HgGa$_{2}$O$_{4}$ [Fd-3m, #227] by the study of doping limits (r2SCAN, against HSE06's band edges) -> n-type Fermi-level limit below E$_{C}$ -0.45 eV, p-type pinning level E$_{pin}$ − E$_{VBM}$ 2.40 eV
zinc titanium nitride [Pna2$_{1}$, #33] by the study of doping limits (r2SCAN, against HSE06's band edges) -> n-type Fermi-level limit below E$_{C}$ 0.91 eV, p-type pinning level E$_{pin}$ − E$_{VBM}$ 1.55 eV, higher of the two doping limits, each measured into the gap from its band edge 1.55 eV
MgZnSi$_{2}$P$_{4}$ [I-4, #82] by the study of doping limits (r2SCAN, against HSE06's band edges) -> n-type Fermi-level limit below E$_{C}$ -0.154 eV, p-type pinning level E$_{pin}$ − E$_{VBM}$ 0.51 eV
BiGeTe3 [P-31m] by the study of doping limits (r2SCAN+rVV10, against HSE06's band edges) -> n-type Fermi-level limit below E$_{C}$ 0.09 eV, p-type pinning level E$_{pin}$ − E$_{VBM}$ -0.34 eV
Cu2CdIn2Se5 [Cm] by the study of doping limits (r2SCAN+rVV10, against HSE06's band edges) -> n-type Fermi-level limit below E$_{C}$ -0.13 eV, p-type pinning level E$_{pin}$ − E$_{VBM}$ 0.04 eV, higher of the two doping limits, each measured into the gap from its band edge 0.04 eV
Cu$_{2}$CdSnTe$_{2}$Se$_{2}$ [Fmm2, #42] by the study of doping limits (r2SCAN+rVV10, against HSE06's band edges) -> n-type Fermi-level limit below E$_{C}$ 0.13 eV, p-type pinning level E$_{pin}$ − E$_{VBM}$ -0.10 eV
strontium lutetium oxide [Cmcm, #63] by the study of doping limits (r2SCAN, against HSE06's band edges) -> n-type Fermi-level limit below E$_{C}$ -0.27 eV, p-type pinning level E$_{pin}$ − E$_{VBM}$ 0.84 eV
terbium titanate [Fd-3m, #227] by the study of doping limits (r2SCAN, against HSE06's band edges) -> n-type Fermi-level limit below E$_{C}$ 0.61 eV, p-type pinning level E$_{pin}$ − E$_{VBM}$ 1.55 eV
BaAl$_{4}$Sb$_{2}$O$_{12}$ [I4/m, #87] by the study of doping limits (r2SCAN, against HSE06's band edges) -> n-type Fermi-level limit below E$_{C}$ 1.29 eV, p-type pinning level E$_{pin}$ − E$_{VBM}$ 1.42 eV
silver molybdate [Fd-3m, #227] by the study of doping limits (r2SCAN, against HSE06's band edges) -> n-type Fermi-level limit below E$_{C}$ 1.65 eV
LiSrN [P4$_{2}$/mmc, #131] by the study of doping limits (r2SCAN, against HSE06's band edges) -> n-type Fermi-level limit below E$_{C}$ -1.281 eV
ordered AlSb$_{0.5}$P$_{0.5}$ [I-42d, #122] by the study of doping limits (r2SCAN, against HSE06's band edges) -> n-type Fermi-level limit below E$_{C}$ -0.57 eV, p-type pinning level E$_{pin}$ − E$_{VBM}$ -0.31 eV